Q: What does DFT-PBEsol give for a (0001) film of Ag (about 7 Å thick) (remark: doubtful)?
A: The density of states within about 0.2 eV of the Fermi level is 0.301 states/eV per atom.

Task: estimate the DFT-PBE result for a (001)-oriented orthorhombic Al2Ga surface in Immm, No. 71 (slab thickness = 13.0 Å).
Answer: mean distance to the nearest neighbour 2.860 Å, distance between the film's outermost nuclei 11.46 Å and shortest distance between two atoms 2.850 Å

Task: estimate the DFT-PBE result for a (010)-oriented orthorhombic NbTa2CN2 surface in Amm2, No. 38 (slab thickness = 9.2 Å).
Answer: mean distance to the nearest neighbour 2.058 Å, distance between the film's outermost nuclei 8.286 Å and shortest distance between two atoms 1.979 Å

Q: What does DFT-PBE give for a (010)-oriented film of NiLaC2 (film thickness ~9 Å, plane indexed on the ordered lattice, Si replacing the outermost C atoms)?
A: The mean distance to the nearest neighbour is 1.978 Å, the height between the outermost atoms is 9.283 Å and the distance from a replaced site to the nearest atom of the rest of the film is 1.856 Å.

Task: estimate the PBE+D3(BJ) result for a sheet of monoclinic GaTe in C2/m (1 layer).
Answer: mean distance to the nearest neighbour 2.560 Å, height between the outermost atoms 5.489 Å, lattice constant a 4.093 Å and lattice constant b 23.49 Å

Q: What does DFT (LDA) give for a (10-10)-oriented film of GaAs (≈10 Å thick, As → Sb substitution at the outermost As sites)?
A: The ionization potential is 4.30 eV.

Q: What does DFT-PBE give for the W_Nb defect (next to 3 C and 3 N) in rhombohedral Nb2Ti3C2N3 in R3m, No. 160 (25% W-doped)?
A: The density of states within about 0.4 eV of the Fermi level is 0.393 states/eV per atom.

Task: estimate the DFT (LDA) result for a neutral O vacancy (next to 1 Hf and 2 Ti) in HfTi2VO8 in Cmmm (24-atom cell).
Answer: net spin moment of the cell 3.913 μB and largest spin moment on one atom 1.384 μB

Q: What does DFT-PBEsol give for a (10-10)-oriented C14 Laves phase Li2Ca surface (slab thickness = 10.6 Å)?
A: The density of states within about 0.2 eV of the Fermi level is 0.768 states/eV per atom.

Q: What does DFT-PBE give for the Hg_Ga defect in rhombohedral GaInTe2 in R-3m, No. 166 (1 out of 7)?
A: The density of states within about 0.4 eV of the Fermi level is 0.382 states/eV per atom.

Q: What does DFT-PBE give for rhombohedral Ni2PtPdCo2Fe2 in R3m, No. 160?
A: The density of states within about 0.4 eV of the Fermi level is 1.241 states/eV per atom, the spin polarisation near the Fermi level is -66.00 % and the largest spin moment on one atom is 2.811 μB.

Q: What does MACE-MPA-0+D3(BJ) (machine-learned potential) give for the Se_I defect (3-fold site) in orthorhombic TiZrN2I2 in Pmm2, No. 25 (1 out of 8)?
A: The substitution energy is 0.96 eV.